Calculated properties

[r²SCAN+SOC] ZrTa5Nb4 (P4/mmm), (101) surface, 9.7 Å film: electronic density of states near the Fermi level (within about 0.2 eV) = 1.038 states/eV per atom
[GGA-PBEsol] Ti2TaNi2Al5(100) surface (P4/mbm, #127), 12.9 Å thin film: electronic density of states near the Fermi level (within about 0.2 eV) = 0.572 states/eV per atom
[GGA-PBEsol] TiAg2(10-11) surface (P6/mmm, #191), 6.7 Å thin film: electronic density of states near the Fermi level (within about 0.2 eV) = 0.955 states/eV per atom
[HISS] Sr2NiCu(11-20) surface (R3m, #160), 4.2 Å thin film: electronic density of states near the Fermi level (within about 0.2 eV) = 0.617 states/eV per atom
[optB86b-vdW] Ir2Rh(001) surface (Immm, #71), 4.0 Å thin film: electronic density of states near the Fermi level (within about 0.2 eV) = 1.919 states/eV per atom
[r2SCAN meta-GGA] FePd2Ni5(100) surface (I4/mmm, #139), 9.1 Å thin film: electronic density of states near the Fermi level (within about 0.2 eV) = 0.836 states/eV per atom, spin polarisation in the vicinity of the Fermi level = -62.19 %, largest atomic spin magnetic moment = 3.286 Bohr magnetons
[r2SCAN meta-GGA] Ca2Mg5Y(100) surface (I4/mmm, #139), 8.0 Å thin film (remark: doubtful): electronic density of states near the Fermi level (within about 0.2 eV) = 0.729 states/eV per atom
[r²SCAN+SOC] Sr3RhN3(0001) surface (P63/m, #176), 10.5 Å thin film: electronic density of states near the Fermi level (within about 0.2 eV) = 0.854 states/eV per atom